Simulation summary

## In2Ga3P3Bi2 (R3m)
r²SCAN results
density ρ: 5.864 g/cm³
average distance from each atom to its closest neighbor: 2.513 Å
lattice parameter a: 4.205 Å
c-axis length: 52.69 Å
mean distance between the phosphorus site and the 4 closest atoms: 2.506 Å

## Al4 Cd1 Rh1 Y2 (Amm2, No. 38)
r²SCAN results
density ρ: 5.321 g/cm³
average distance from each atom to its closest neighbor: 2.682 Å
lattice parameter a: 6.902 Å
lattice parameter b: 4.386 Å
c-axis length: 10.33 Å
mean distance between the cadmium site and the 9 closest atoms: 2.838 Å

## N1 Na1 Sr1 (Cmcm, No. 63)
PBEsol results
density ρ: 3.915 g/cm³
average distance from each atom to its closest neighbor: 2.532 Å
lattice parameter a: 4.940 Å
lattice parameter b: 7.899 Å
c-axis length: 5.419 Å
mean distance between the Na site and its first-shell neighbors: 2.485 Å

## Al1 Ga2 Sb3 (P3m1, No. 156)
r²SCAN results
density ρ: 5.059 g/cm³
average distance from each atom to its closest neighbor: 2.660 Å
lattice parameter a: 4.351 Å
c-axis length: 10.65 Å
mean distance between the antimony site and the 4 closest atoms: 2.663 Å

## Hg2 Se1 Te1 (Pmmn, No. 59)
PBEsol results
density ρ: 10.11 g/cm³
average distance from each atom to its closest neighbor: 2.843 Å
lattice parameter a: 4.083 Å
lattice parameter b: 5.932 Å
c-axis length: 8.243 Å
mean distance between the mercury site and the 6 closest atoms: 2.924 Å

## Ra2SrCaBr8 (C2/m)
r²SCAN results
density ρ: 4.617 g/cm³
average distance from each atom to its closest neighbor: 3.168 Å
lattice parameter a: 17.58 Å
lattice parameter b: 5.418 Å
c-axis length: 9.349 Å
∠(a, c) of the conventional cell: 100.1 °

## P4O2S2TeSe (Cm)
r2SCAN+D3(BJ) results
density ρ: 3.684 g/cm³
average distance from each atom to its closest neighbor: 1.980 Å
lattice parameter a: 10.68 Å
lattice parameter b: 3.800 Å
c-axis length: 9.649 Å
∠(a, c) of the conventional cell: 100.9 °

## Al4 Ti3 W1 (C2, No. 5)
r²SCAN results
density ρ: 5.738 g/cm³
average distance from each atom to its closest neighbor: 2.670 Å
lattice parameter a: 9.301 Å
lattice parameter b: 4.972 Å
c-axis length: 5.660 Å
∠(a, c) of the conventional cell: 105.7 °